We ran DFT (PBEsol) on orthorhombic Sn₂NiCu₃Ag₂ [No. 38] ((001) biaxial strain, ε∥ = +2%, ε⊥ = 0) and found that its average distance from each atom to its closest neighbor is 2.687 Å, its distance from nickel to the closest atom in its first coordination shell is 2.687 Å and its maximum distance from Ni to its first-shell neighbors is 2.977 Å.

When tetragonal BiMnNa [No. 129] ((110) biaxial strain, ε∥ = +1.5%, ε⊥ = 0) is calculated with DFT (r2SCAN), the average distance from each atom to its closest neighbor is 3.027 Å, the distance from sodium to the closest atom in its first coordination shell is 3.338 Å and the maximum distance from Na to its first-shell neighbors is 3.501 Å.

We ran DFT (PBEsol) on a 2D sheet of ZrSSe (ε_biax = +1% in plane) and found that its average distance from each atom to its closest neighbor is 2.594 Å, its vertical height h between the lowest and highest atoms is 2.990 Å, its distance from selenium to the closest atom in its first coordination shell is 2.688 Å and its maximum distance from Se to its first-shell neighbors is 2.688 Å.

When a 2D sheet of ZrTe₂O₈ is calculated with DFT (PBEsol), the average distance from each atom to its closest neighbor is 1.840 Å, the vertical height h between the lowest and highest atoms is 7.492 Å, the lattice parameter along the a axis is 5.804 Å and the average distance from the Te site to its 4 nearest neighbors is 1.828 Å.

When orthorhombic VTiGe₂Si₂ [No. 22] (in the TiTaGe₂Si₂ lattice) is calculated with DFT (PBEsol), the average distance from each atom to its closest neighbor is 2.580 Å and the average distance from the V site to its 10 nearest neighbors is 2.727 Å.

When rhombohedral ordered Sn₀.₃Si₀.₇ [No. 160] ((0001) biaxial strain, ε∥ = -2.4%, ε⊥ = 0) is calculated with DFT (r2SCAN), the average distance from each atom to its closest neighbor is 2.416 Å, the distance from tin to the closest atom in its first coordination shell is 2.505 Å and the maximum distance from Sn to its first-shell neighbors is 2.584 Å.

When tetragonal ordered ZnS₀.₈Te₀.₂ [No. 119] ((001) biaxial strain, ε∥ = +1.5%, ε⊥ = 0) is calculated with DFT (PBEsol), the average distance from each atom to its closest neighbor is 2.387 Å, the distance from tellurium to the closest atom in its first coordination shell is 2.588 Å and the maximum distance from Te to its first-shell neighbors is 2.588 Å.

When rhombohedral Li₂HCl [No. 166] (under uniaxial strain of +3% in the [11̄00] direction, other dimensions fixed) is calculated with DFT (PBEsol), the average distance from each atom to its closest neighbor is 2.296 Å, the distance from hydrogen to the closest atom in its first coordination shell is 2.245 Å and the maximum distance from H to its first-shell neighbors is 2.326 Å.

We ran DFT (PBE) on CaB2SnO6 [R-3] (-1.5% biaxial strain in the (10-10) plane, other dimensions held) and found that its average distance from each atom to its closest neighbor is 1.548 Å, its distance from tin to the closest atom in its first coordination shell is 2.072 Å and its maximum distance from Sn to its first-shell neighbors is 2.085 Å.

We ran DFT (PBEsol) on WC-type NbN (in the WN lattice) and found that its average distance from each atom to its closest neighbor is 2.185 Å and its average distance from the Nb site to its 6 nearest neighbors is 2.185 Å.

We ran DFT (PBEsol) on wurtzite MgSe [No. 186] ([0001]–[112̄0] shear strain: +3.6%) and found that its average distance from each atom to its closest neighbor is 2.565 Å, its distance from magnesium to the closest atom in its first coordination shell is 2.565 Å and its maximum distance from Mg to its first-shell neighbors is 2.576 Å.

We ran DFT (PBE) on rhombohedral PdCo [No. 166] (in the CoCu lattice) and found that its average distance from each atom to its closest neighbor is 2.496 Å and its average distance from the Pd site to its 12 nearest neighbors is 2.530 Å.